{"formula": "K4Au2Te", "sg": "Cmmm", "xc": "HSE06", "calculated band gap [eV]": 1.6}
{"formula": "Tl3ScF6", "sg": "P-1", "xc": "HSE06", "calculated Eg^dir [eV]": 4.73}
{"formula": "ZnVSiO4", "sg": "Imma", "xc": "r²SCAN+U", "magnetization M [μB/atom]": 0.0}
{"formula": "VReB", "sg": "Cmcm", "xc": "r²SCAN", "density [g/cm^3]": 12.61, "crystal binding energy relative to isolated atoms [eV atom⁻¹]": 6.74, "DOS at EF [per eV per atom]": 0.61}
{"formula": "CaMg4ZnP4", "sg": "P3m1", "xc": "r²SCAN", "calculated Eg^dir [eV]": 1.99}
{"formula": "LuAgAl", "sg": "Pnma", "xc": "r²SCAN", "magnetization M [μB/atom]": 0.0}
{"formula": "MnSb2O4", "sg": "P42/mbc", "xc": "r²SCAN", "enthalpy of formation [eV atom⁻¹]": -1.6}
{"formula": "Fe7ZnAs8", "sg": "Pbam", "xc": "r²SCAN", "remark": "the magnetic order is undecided", "magnetization M [μB/atom]": 0.5}
{"formula": "Gd4Ag15In5", "sg": "R3m", "xc": "r²SCAN", "max. atomic moment [Bohr magnetons]": 7.19, "saturation magnetic polarisation Js [T]": 0.70, "magnitude of the spin polarization at the Fermi level [%]": 57, "energy change from FM to the most stable non-FM ordering [meV per magnetic atom]": 7}
{"formula": "lanthanum oxyfluoride", "sg": "P42/mmc", "xc": "HSE06", "magnetization M [μB/atom]": 0.0}
{"formula": "Ba2MgGe2O7", "sg": "P-421m", "xc": "r²SCANh", "calculated band gap [eV]": 5.3}
{"formula": "MgF2·5H2O", "sg": "Pbcn", "xc": "DD-r²SCANH", "Eg^dir − Eg (DD-r2SCANH) [eV]": 0.00}
{"formula": "CsTl2O2F3", "sg": "R-3m", "xc": "r²SCAN+rVV10", "volume per atom [Å³/atom]": 19}
{"formula": "Li9Sm3Tl4", "sg": "C2", "case": "metal: Li", "xc": "r²SCAN", "reduction limit V_red (vs. Li) [V]": 0.10, "theoretical Li capacity of the first reduction plateau [mAh/g]": 27, "oxidative decomposition voltage relative to lithium metal [V]": 0.16, "Qox (first step, Li extraction) [mAh/g]": 60}
{"formula": "Mn2SeS", "sg": "I-42d", "xc": "a study of an altermagnet's splitting in HSE06 (with r²SCAN+rVV10's k-mesh correction)", "average altermagnetic spin splitting (HSE06) [eV]": 0.054}
{"formula": "titanium trichloride", "sg": "Pm-3m", "xc": "rev-vdW-DF2", "remark": "the magnetic order is undecided", "max. atomic moment [Bohr magnetons]": 0.78, "saturation magnetic polarisation Js [T]": 0.11, "magnitude of the spin polarization at the Fermi level [%]": 85, "energy change from FM to the most stable non-FM ordering [meV per magnetic atom]": 0.0}